With DFT (PBEsol), we obtain for a (100)-oriented tetragonal intermetallic ScAg8 surface in #139 (8.6 Å film) a work function φ of 4.43 eV. With DFT (r2SCAN), we obtain for a neutral Pt-on-Pd antisite (Pt_{Pd}) in tetragonal manganese platinum palladium arsenide (MnPt4PdAs) in #123 (28-atom cell) a density of electronic states g(E) within roughly 0.4 eV on either side of the Fermi level of 0.386 states/eV per atom, a near-E_F spin polarization of 21.79 %, a net magnetic moment of the simulation cell (spin only) of 18.67 μ_B and a maximum local spin moment of 4.279 μ_B. Calculations on a neutral B vacancy in Ba2PbB6O12 in R-3 (42-atom cell, from the pure elements) with DFT (r2SCAN) yield a defect formation energy of 9.07 eV. Calculations on triclinic ordered ZnSn0.75Ge0.25N2 in #1 with DFT (r2SCAN) yield a calculated density of 6.424 g/cm³, an average nearest-neighbor distance of 1.988 angstrom, an a of 5.405 angstrom, a unit cell dimension b of 5.754 angstrom, a cell parameter along the c axis of 6.668 angstrom and an average distance d_avg from Ge to the 4 nearest atoms of 1.883 angstrom. Calculations on a Sc substitutional on Ti (Sc_{Ti}) in cubic intermetallic TiMo3 in #225 (1 in 8) with hybrid DFT (HSE06) yield a substitution energy of 1.34 eV. Calculations on the (010) surface of NaO in Immm (14.5 Å film) with HISS yield a calculated electronic band gap of 3.85 eV. Calculations on tetragonal intermetallic CaRu4Sn6 in #121 with PET-OMAD-S (machine-learned potential) yield a ΔE_f of -0.31 eV atom⁻¹. With r²SCAN+D3(BJ)-ATM, we obtain for a neutral H interstitial in CuZrBr6 in C2 (32-atom cell) a net magnetic moment of the simulation cell (spin only) of 3 μ_B and a maximum local spin moment of 0.468 μ_B. With DFT (r2SCAN), we obtain for a (110)-oriented tetragonal intermetallic V3Mn2Co surface in #123 (8.1 Å film) (remark: doubtful: it includes the strain energy of another functional's geometry) a specific surface energy of 2.92 J m-2. With hybrid DFT (HSE06), we obtain for monoclinic magnesium copper indium telluride (MgCuInTe3) in #8 an a of 14.83 angstrom, a unit cell dimension b of 4.476 angstrom, a cell parameter along the c axis of 6.309 angstrom, a calculated density of 5.130 g/cm³, an average nearest-neighbor distance of 2.670 angstrom and a conventional unit cell angle β of 115.2 degrees. Calculations on Hf3Co2CuAu2 in Ama2 with DFT (r2SCAN) yield a calculated density of 14.16 g/cm³, an average nearest-neighbor distance of 2.619 angstrom, an a of 6.345 angstrom, a unit cell dimension b of 11.90 angstrom, a cell parameter along the c axis of 6.896 angstrom and an average distance d_avg from Au to the 12 nearest atoms of 2.920 angstrom. Calculations on a neutral Se vacancy defect (Vac_{Se}) (site 1 of 3) in trigonal ordered HfTaS2.5Se1.5 in #156 (36-atom cell, from the pure elements) with optB88-vdW (remark: doubtful: it includes the strain energy of another functional's geometry) yield a defect formation energy of 3.43 eV. Calculations on monoclinic cesium tin zinc telluride (Cs2SnZn2Te4) in #12 with vdW-DF3-opt1 (remark: doubtful: it includes the strain energy of another functional's geometry) yield a ΔE_f of -0.66 eV atom⁻¹. With DFT (r2SCAN), we obtain for a neutral C vacancy defect (Vac_{C}) (site 1 of 2) in orthorhombic ordered Hf0.5Ti3.5CN in #25 (36-atom cell) a mean outward relaxation of the nearest neighbours around the defect of 0.015 angstrom and a largest host-atom relaxation distance of 0.028 angstrom. Calculations on a (010)-oriented orthorhombic Ga3 N1 P2 surface in #44 (16.4 Å film) with hybrid DFT (HSE06) yield a calculated direct band gap of 1.139 eV. With r²SCAN+SOC, we obtain for monoclinic intermetallic Pd7CuAu in #8 a volume of 14.8 Å^3/atom.